First-principles data

| Compound | Symmetry | System | Functional | Magnetization M [Bohr magnetons per atom] |
|---|---|---|---|---|
| CdCl2-type nickel dichloride | R3̄m | two-dimensional crystal, 3 layers thick | DFT (LDA) | 0.67 |